Q: What does rMS-RPBEl give for Ba2Au3Si (space group #25)?
A: The density of states N(E) averaged over approximately EF ± 0.2 eV is 0.611 states/eV per atom.

Task: estimate the PBEsol result for WHfNbO6 (space group P312).
Answer: density of states N(E) averaged over approximately EF ± 0.2 eV 0.787 states/eV per atom

Task: estimate the r2SCAN result for Ti2ZnN (space group #194) (under uniaxial strain of +2.4% in the [1-100] direction).
Answer: length of lattice vector c 13.24 angstrom, crystallographic density Dx 5.511 g/cm^3, mean nearest-neighbour distance 2.252 angstrom, distance from nitrogen to the closest atom in its first coordination shell 2.066 angstrom, longest N bond length in the first coordination shell 2.096 angstrom and average strain perpendicular to the loading direction -0.485 %

Q: What does r2SCAN give for ordered Zr3In0.5Ga0.5 (space group #200)?
A: The crystallographic density Dx is 7.017 g/cm^3, the mean nearest-neighbour distance is 2.844 angstrom, the lattice parameter a is 5.574 angstrom and the average distance from the Ga site to its 12 nearest neighbors is 3.109 angstrom.